Calculated properties

* phosphorus at a Σ5 (001) twist grain boundary in face-centered cubic copper, substituting for Cu, 3.13 solute atoms per nm²: r2SCAN (remark: the solute changed the boundary's structure) closest P-Cu approach 2.29 angstrom, phosphorus solute charge by Bader partitioning -0.59 e, Δδ$_{n}$ (normal expansion, relative to clean GB) -0.01 angstrom
* antipolar o-HfO$_{2}$ (Pbca) with 6.25% of cation sites occupied by La and 6.25% by Ta, stress-free, one quasi-random Hf28La2Ta2O64 cell: LDA (remark: not checked against measurements) min(a$_{pc}$, b$_{pc}$, c$_{pc}$) 4.989 angstrom, length of the middle pseudocubic axis 5.036 angstrom, max(a$_{pc}$, b$_{pc}$, c$_{pc}$) 5.194 angstrom
* gaseous ZrF4(NHMe2), name: (dimethylamine)tetrafluorozirconium: B2GP-PLYP-D3(BJ)//ωB97X-D3(BJ) (remark: not checked against measurements; the ion is at best metastable; a dipole-bound anion wouldn't show in this basis) adiabatic electron affinity E$_{ea}$ -0.17 eV
* atomic Cl on OH-terminated amorphous Al$_{2}$O$_{3}$ (7.2 OH nm⁻²), coverage 0.90 per nm²: r2SCAN+rVV10 (remark: not checked against measurements; one small patch, and a learned potential made the glass; the surface is metastable, as it has a lower form; a bond of the surface opens) adsorbate binding energy E$_{b}$ (more negative = stronger binding) -1.15 eV, E(adsorbate/surface) − E(surface) − ½E(Cl$_{2}$) 0.16 eV